Calculated properties

formula  symmetry  system  theory  remark  result
HfB2  P6/mmm  Mg impurity, chemical-potential range limited by precipitation of the pure elements or by vacancies forming spontaneously, without other compounds as competing phases  r²SCAN  this method missed its lab check; may not be converged with the cell's size; this route is in doubt  equilibrium activation energy of diffusion by Hf vacancies, from its most stable site (Hf-rich) 10.79 eV; equilibrium activation energy of diffusion by Hf vacancies, from its most stable site (B-rich) 7.58 eV
HfN  Fm-3m  Cr impurity, chemical-potential range limited by precipitation of the pure elements or by vacancies forming spontaneously, without other compounds as competing phases  r²SCAN  this method missed its lab check  equilibrium activation energy of diffusion by Hf vacancies, from its most stable site (Hf-rich) 4.41 eV; equilibrium activation energy of diffusion by Hf vacancies, from its most stable site (N-rich) 3.53 eV
HfC  Fm-3m  Y impurity, chemical-potential range limited by precipitation of the pure elements or by vacancies forming spontaneously, without other compounds as competing phases  r²SCAN  this method missed its lab check; this route is in doubt  equilibrium activation energy of diffusion by Hf vacancies, from its most stable site (Hf-rich) 12.74 eV; equilibrium activation energy of diffusion by Hf vacancies, from its most stable site (C-rich) 11.30 eV